Simulation summary

With optB88-vdW//r2SCAN+rVV10, we obtain for tetrakis(dimethylamido)hafnium adsorbed on a full inhibitor layer of butanethiol (bound by BuSH → C4H9S* + ½ H2; 5.6 per nm²) on bare TiN(100) surface (1.78 nm² cell) (remark: not checked against measurements; its electronic state is in doubt; the reference layer relaxed to a lower form) a molecular adsorption energy (negative if bound) of -0.74 eV.
Calculations on the Ru_i defect in baddeleyite-type HfO2 (charge +2, spin 1, about Ci symmetry, nucleus: Ru with 4 O at 2.00 Å and 2 Hf at 2.56 to 2.57 Å, part of the defect and with the most spin) with HSE06 (remark: not checked against measurements; the ground state is unsure) yield a quadrupole coupling eQVzz/h of ¹⁰¹Ru of 208 MHz and a field-gradient asymmetry η of 0.55.
With r2SCAN with HSE06 band edges, we obtain for the Mo_Ga defect in beta-Ga2O3 [C2/m] (on the 4i site with 4 O neighbours at a mean 1.85 Å, in the growth that favours it most, with chemical potentials relative to the elements of -0.08 eV for Mo and -0.52 eV for Ga) (remark: an unsure finite-size correction; not checked against measurements) a formation energy with Fermi level at valence band top (charge +3) of -5.95 eV.
Calculations on SiC [F-43m] (in tension along [111], other stresses relaxed) with r2SCAN yield a lowest phonon frequency (over a small supercell's wavevectors without the translations, negative if imaginary, at 12.5% tensile strain) of 8.26 THz.
Calculations on a C atom (in C2H6N; bonded to 3 H and N; C-N 1.46 Å) of the adsorbed product of the step Ti(NMe2)4 → Ti(NMe2)3* + NMe2* on 0.25 ML O(hcp)/Ru(0001)-(2×2) (coverage 0.99 per nm²) with RPBE ΔSCF on r2SCAN+rVV10 geometries (remark: not checked against measurements; the product may have lower forms) yield a core-level C 1s binding-energy shift (relative to C bonded to 3 H and N in gaseous Ti(NMe2)4, after adding the adsorbate-free surface's work function) of -0.31 eV.
With harmonic transition-state theory on rev-vdW-DF2, we obtain for the reaction CH2C(CH2)NH* → CH2C(CH2)N* + H* on Al-terminated θ-CuAl2(001) (remark: this method missed its lab check on barriers; the surface itself rearranges) a log10 of the forward rate constant in s⁻¹ (200 °C) of -0.4, a log10 of the forward rate constant in s⁻¹ (300 °C) of 2.0, a log10 of the forward rate constant in s⁻¹ (400 °C) of 3.7 and a log10 of the backward rate constant in s⁻¹ (300 °C, per site at unit coverages) of 0.3.
Calculations on a B atom (in BCl2; bonded to 2 Cl, and to O of the surface) of the adsorbed product of the step O-H* + BCl3 → O-BCl2* + HCl on Ge(100)-2×1 surface saturated with H–Ge–Ge–OH dimers, all oriented the same way within a row (coverage 0.78 per nm²) with r2SCAN+rVV10 (remark: the product may have lower forms) yield a bond length B-Cl of 1.77 Å, a bond length B-O (to the surface) of 1.32 Å and a height above the adsorbate-free surface's top heavy atom of 0.7 Å.
With rev-vdW-DF2, we obtain for NH3 adsorbed on bare NiAl(110) (coverage 1.08 per nm², intact) a shortest bond from adsorbate N to surface Al of 2.09 Å.
With PBEsol, we obtain for the band of the scissor of NH2 bonded to Si (4 modes per cell) at the reacting site after the step Mo(CO)6 → Mo(CO)5* + CO on β-phase Si3N4 (0001) surface with areal densities of 6.0 NH2/nm² and 6.0 NH/nm² (1.5 nm² cell) (remark: such values missed their lab check in r2SCAN+rVV10; the product may have lower forms) a harmonic wavenumber (intensity-weighted mean) of 1469 cm-1.
With r2SCAN+rVV10, we obtain for ZrO2 with molybdenum on 6.25% of its cation sites and charge-compensating vacancies on 3.12% of its cation sites, in the polar orthorhombic Pca2_1 phase (stress-free, one quasi-random Zr29Mo2O64 cell, uniform polarization reversal with the polar and spacer layers swapping roles) (remark: this method missed its lab check; the saddle didn't fully converge; another path to the same state is lower; real films switch at far lower fields) an intrinsic coercive field from the path's steepest slope (forward) of 12.8 MV/cm and an intrinsic coercive field from the path's steepest slope (backward) of 13.4 MV/cm.
With PBEsol on rescaled r2SCAN geometries, we obtain for a freestanding 1.67 nm (001) film of NiSi (nickel silicide) [Pnma] (24 atomic layers, both faces Si-terminated and cut 0.59 Å above the next Ni layer, 300 K, current along [010]) (remark: not checked against measurements; a slightly lower magnetic state may exist) a ballistic conductance per width (Fermi level shifted by -0.2 eV) of 10.3 G₀/nm, a ballistic conductance per width (Fermi level shifted by -0.1 eV) of 10.7 G₀/nm, a ballistic conductance per width (Fermi level shifted by +0.1 eV) of 11.5 G₀/nm and a ballistic conductance per width (Fermi level shifted by +0.2 eV) of 11.1 G₀/nm.
With ωB97M(2)//PBE0-D3(BJ), we obtain for the gas-phase reaction Rh(MeCp)(chd) → Rh(cyclo[CH2CHCHCHCHCH]) + MeCpH (MeCpH: 1-methylcyclopentadiene, chd: 1,3-cyclohexadiene) (remark: not checked against measurements; a ground state's spin is unsure) a reaction enthalpy at 298 K of 388.9 kJ/mol.
With r2SCAN-D4//PBE0-D3(BJ), we obtain for the gas-phase reaction Zn(C2H5)I → ZnI + C2H5 (remark: not checked against measurements) a reaction enthalpy at 298 K of 253.2 kJ/mol.
Calculations on the Sc_Si defect in diamond cubic Si (net spin 1 μB at charge 0 and 0 μB at charge -1) with HISS (remark: such values missed their lab check) yield a vertical emission energy if radiative (electron capture at charge 0) of 0.70 eV, a vertical photoionization energy (electron release from charge -1) of 1.20 eV, a vertical emission energy if radiative (hole capture at charge -1) of 0.22 eV and a vertical photoionization energy (hole release from charge 0) of 0.72 eV.
With B3LYP-D4/C-PCM, we obtain for the second intermediate in the aqueous cleavage of the Si-N bond of SiCl(OH)2-NHSiH3 (a cluster model of nitride with leftover Cl) by water (helped by H3PO4) (3 further explicit waters, etchant at 1 mol/L, associative path; at this point: adduct) a Si-N distance (bond to the leaving group) of 1.908 Å.
Calculations on the As primary knock-on atom (PKA) in GaAs (gallium arsenide) [F-43m] (bonded to 4 Ga, 144-atom cell at 0 K, kicked along [1 0.08 0.09], 55° from pointing at a bonded neighbour, on a line that passes 1.5 Å from the Ga atom 4.5 Å ahead, one trajectory after a recoil of 14.3 eV) with r2SCAN molecular dynamics yield a number of vacant As sites left of 1, a number of vacant Ga sites left of 0.00, a number of atoms left out of place (interstitial, shifted or on another element's site) of 2, a number of atoms that took a like atom's site of 0.00 and a final distance of the struck atom from its site of 5.4 Å.
With rev-vdW-DF2, we obtain for the band of the bend of SiH bonded to two Cl and Si (the higher in wavenumber of 2 such; one mode per cell) at the reacting site after the step SiH2Cl2(g) → SiHCl2* + H* (at the two atoms of one dimer (bare Si and bare Si)) on clean Si0.25Ge0.75(001)-2×1 (2.5 nm² cell) (remark: not checked against measurements; the product may have lower forms) an infrared intensity (per cell, field normal to the surface) of 0.0 km/mol.
Calculations on the V_Ru defect in Ru2Si (ruthenium silicide) [Pnma] (site of multiplicity 4 and symmetry .m., lowest such form found) with PBEsol + dilute-defect thermodynamics with r2SCAN vibrations (remark: the same calculation in r2SCAN missed its lab check on diffusion in compounds) yield a log10 of the equilibrium concentration per lattice site at 400 °C (stoichiometric crystal) of -11.9, a log10 of the equilibrium concentration per lattice site at 400 °C (0.2 at.% excess Ru) of -13.4 and a log10 of the equilibrium concentration per lattice site at 400 °C (0.2 at.% excess Si) of -10.3.
Calculations on an O atom (neighbours In at 2.14 Å (which has 5 O), In at 2.16 Å (5 O), In at 2.18 Å (6 O), In at 2.24 Å (5 O)) in In2O3 with an amorphous structure (defect-free, quenched sample 1, 1 eV broadening, energy scale calibrated to ZnO's measured peak) with LAK with a full core hole on r2SCAN geometries (remark: such values missed their lab check; a learned potential made the glass) yield an onset of the O K-edge absorption (where the cross-section reaches 0.25 Mb) of 531.80 eV, a centroid of the O K-edge absorption (over 528 to 548 eV) of 538.14 eV, a peak energy of the O K-edge absorption (1st of 4 peaks) of 533.7 eV, a peak energy of the O K-edge absorption (2nd of 4 peaks) of 536.8 eV, a peak energy of the O K-edge absorption (3rd of 4 peaks) of 543.6 eV and a peak energy of the O K-edge absorption (4th of 4 peaks) of 546.5 eV.
Calculations on the Ge–Xe pair (neutral atoms, isolated) (lowest electronic state found) with scalar-relativistic r2SCAN yield an energy of the next electron configuration found above the lowest (3 Å apart) of 0.80 eV.
With B3LYP-D4/C-PCM, we obtain for the second transition state in the aqueous cleavage of the Si-N bond of Si(NH2)2(OH)-N(SiH3)2 (a cluster model of silicon nitride) by H3PO4 (3 further explicit waters, etchant at 1 mol/L, associative path; at this point: H transfer) a Si-N distance (bond to the leaving group) of 1.847 Å and a magnitude of the imaginary frequency of 994 cm-1.
Calculations on a single Cl adatom on the Al(111) surface with transition-state theory on RPBE with r2SCAN+rVV10's prefactor (remark: the same calculation in r2SCAN+rVV10 missed its lab check on barriers) yield a rate per path of hopping in the easiest direction (25 °C) of 4.6e+08 s⁻¹, a rate per path of hopping in the easiest direction (100 °C) of 2.4e+09 s⁻¹, a rate per path of hopping in the easiest direction (250 °C) of 1.6e+10 s⁻¹ and a rate per path of hopping in the easiest direction (400 °C) of 4.4e+10 s⁻¹.
Calculations on an O atom (neighbours Zn at 1.93 Å (which has 4 O), Zn at 1.96 Å (4 O), Zn at 2.00 Å (4 O), In at 2.29 Å (5 O); 2.48 Å from the defect) at an O vacancy (charge +2; the missing O was bonded to 1 In, 1 Ga and 2 Zn; nearest metals Zn at 2.1 Å, Zn at 2.1 Å, In at 2.4 Å, Ga at 2.6 Å and In at 3.0 Å) in amorphous In-Ga-Zn oxide (In:Ga:Zn = 2:1:3) with r2SCAN ΔSCF (remark: not checked against measurements; a learned potential made the glass; without the cell's charged background, about 0.2 eV higher per unit of positive charge) yield a core-level O 1s binding-energy shift (relative to its element's mean in the defect-free film) of 0.41 eV.
Calculations on the reaction CH3CH2OH* → CH2CH2OH* + H* on W(110) with optB88-vdW//rev-vdW-DF2 (remark: the same calculation in rev-vdW-DF2 missed its lab check) yield an activation barrier from the adsorbed reactant of 0.74 eV and an energy of the transition state relative to the gas-phase reactant of -0.27 eV.